Simulation summary

- hydroxylated α-cristobalite SiO2(101) (single silanols, 4.9 OH/nm²), reaction Al-O-H* + SiCl4 → Al-O-SiCl3* + HCl (next cycle's ligand exchange; following O-H* + AlMe3 → O-AlMe2* + CH4 and then O-AlMe2* + H2O → O-AlMe(OH)* + CH4 and then O-AlMe(OH)* + H2O → O-Al(OH)2* + CH4; the grafted Al is bonded to one O and one OH of the surface), 1.63 nm² cell: transition-state theory on r²SCAN+rVV10 (remark: this method missed its lab check on barriers; a barrierless path may exist; the starting surface has a lower form) decadic logarithm of the rate of passage over the barrier (s⁻¹ per empty site) starting from gas at 1 Torr and 100 °C 2.5, decadic logarithm of the rate of passage over the barrier (s⁻¹ per empty site) starting from gas at 1 Torr and 200 °C 2.1, decadic logarithm of the rate of passage over the barrier (s⁻¹ per empty site) starting from gas at 1 Torr and 300 °C 2.0, decadic logarithm of the rate of passage over the barrier (s⁻¹ per empty site) starting from gas at 1 Torr and 400 °C 1.8, log10 k for the surface reaction of the adsorbed reactant (k in s⁻¹, 100 °C) 7.3, log10 k for the surface reaction of the adsorbed reactant (k in s⁻¹, 200 °C) 8.2